First-principles data

- Ca3AsP (P21/c): r²SCAN+rVV10 rms displacement along one axis at 298 K (Ca) 0.106 Å, rms displacement along one axis at 298 K (As) 0.098 Å, rms displacement along one axis at 298 K (P) 0.096 Å
- BaAsSe3 (P21/c): r²SCAN+rVV10 rms displacement along one axis at 298 K (Ba) 0.138 Å, rms displacement along one axis at 298 K (As) 0.120 Å, rms displacement along one axis at 298 K (Se) 0.139 Å